DFT results

crystal	symmetry	case	method	result
rutile germania	-	+3.6% shear strain between [001] and [100]	r2SCAN	E_strain 5.952 meV/atom; shear stress σs 5.683 GPa
AuIr3	R-3m, no. 166	+2% biaxial strain in the (0001) plane	SevenNet-0 (machine-learned potential)	E_strain 11.40 meV/atom; mean in-plane normal stress in the tension-positive convention 5.966 GPa
Tl2MgSiTe4	I-42m, no. 121	+3% uniaxial strain along [100]	AM05	E_strain 1.878 meV/atom; uniaxial normal stress (compression negative) 0.636 GPa
AgCuIn2Te4	I-42m	-1% biaxial strain in the (001) plane	r2SCAN	E_strain 1.025 meV/atom; mean in-plane normal stress in the tension-positive convention -0.518 GPa
Sn2In7	P-31m, no. 162	-0.8% biaxial strain in the (11-20) plane	PBEsol	E_strain 0.686 meV/atom; mean in-plane normal stress in the tension-positive convention -0.631 GPa
ZnIr2V	P4/mmm, no. 123	-2% biaxial strain in the (001) plane	PET-OMat-S (machine-learned potential)	E_strain 10.50 meV/atom; mean in-plane normal stress in the tension-positive convention -6.292 GPa
VZnAgO4	I-4, no. 82	-0.8% biaxial strain in the (100) plane	r2SCAN	E_strain 0.404 meV/atom; mean in-plane normal stress in the tension-positive convention -0.532 GPa
Ir3CoSb4Te4	R3, no. 146	+2.4% biaxial strain in the (0001) plane	SCAN+rVV10	E_strain 18.80 meV/atom; mean in-plane normal stress in the tension-positive convention 5.657 GPa
Al5GaP5As	Cm, no. 8	+1% biaxial strain in the (001) plane	GFN1-xTB (tight binding)	E_strain 1.826 meV/atom; mean in-plane normal stress in the tension-positive convention 1.322 GPa
GeSi10C	P3m1	+1.5% biaxial strain in the (11-20) plane	SG4	E_strain 5.297 meV/atom; mean in-plane normal stress in the tension-positive convention 3.024 GPa
Ta2GaC MAX phase	P63/mmc	+2.4% uniaxial strain along [1-100], other dimensions held	MACE-MPA-0 (machine-learned potential)	E_strain 8.467 meV/atom; uniaxial normal stress (compression negative) 7.692 GPa
AlGaScN3	P3m1, no. 156	-1% uniaxial strain along [1-100]	PBEsol	E_strain 1.230 meV/atom; uniaxial normal stress (compression negative) -3.970 GPa
Rb2TeO2F4	I4/m, no. 87	-1.6% uniaxial strain along [001]	PBEsol	E_strain 0.290 meV/atom; uniaxial normal stress (compression negative) -0.298 GPa
α-Sr2VO4	I4/mmm	+2% biaxial strain in the (001) plane	PET-OMat-S (machine-learned potential)	E_strain 6.440 meV/atom; mean in-plane normal stress in the tension-positive convention 3.558 GPa
2H-SiC	P63mc	-1.6% uniaxial strain along [1-100]	PET-OMat-S (machine-learned potential)	E_strain 3.944 meV/atom; uniaxial normal stress (compression negative) -7.553 GPa
Ga2SeS	P3m1	+0.5% uniaxial strain along [1-100]	rVV10	E_strain 0.159 meV/atom; uniaxial normal stress (compression negative) 0.424 GPa